Simulation summary

| Formula | Symmetry | Case | Theory | Remark | Result |
|---|---|---|---|---|---|
| Sn$_{2}$PbSi$_{5}$ | P-42m, #111 | - | DFT-LDA | - | enthalpy of formation 0.2 eV/atom |
| Al$_{3}$PAsSb | C222$_{1}$, #20 | - | DFT (r2SCAN) | without LO-TO splitting | highest optical phonon frequency at Γ 419 cm⁻¹ |
| Na2PbCdCl6 | R3 | +1% uniaxial strain along [1-100] | SevenNet-l3i5 (machine-learned potential) | - | atomic volume 28 Å^3/atom |
| ordered Mg$_{0.5}$Cd$_{0.5}$S$_{0.5}$Se$_{0.5}$ | P3m1, #156 | under 1.5 GPa | TASK | - | theoretical energy band gap 3.4 eV |
| ordered In$_{0.25}$Ga$_{0.25}$Al$_{0.5}$N | Pmm2, #25 | - | DFT (r2SCAN) | - | enthalpy of formation -0.9 eV/atom |
| NaCuAl$_{2}$O$_{4}$ | R-3m, #166 | SL with (m, n) = (1, 1) | SevenNet-0 (machine-learned potential) | - | atomic volume 10 Å^3/atom |
| MoNiGe$_{2}$ | P4mm, #99 | same cell size and shape as MoNiCu$_{2}$ | DFT-LDA | - | mean carrier speed at the Fermi energy 4.295 10⁵ m/s |
| ordered Hg$_{0.2}$Zn$_{0.8}$Se$_{0.2}$Te$_{0.8}$ | Cm, #8 | (001) biaxial strain, ε = +0.75% | hybrid DFT (HSE06) | - | atomic volume 29 Å^3/atom |
| ordered Ga$_{0.25}$Al$_{0.75}$P$_{0.75}$Sb$_{0.25}$ | Amm2, #38 | - | SOGGA | without LO-TO splitting | highest optical phonon frequency at Γ 416 cm⁻¹ |
| Cu3Sn | P63/mmc | +1.5% biaxial strain in the (11-20) plane | PET-MAD-S 1.6 (machine-learned potential) | - | lowest zone-center optical phonon frequency (negative if imaginary) 69.47 cm⁻¹ |
| Sc$_{2}$N | P6$_{3}$mc, #186 | (11-20) biaxial strain, ε = +2.4% | DFT (PBEsol) | without LO-TO splitting | highest optical phonon frequency at Γ 468 cm⁻¹ |
| RaSrPd2O6 | P3m1 | - | r2SCAN+D3(BJ) | - | atomic volume 15 Å^3/atom |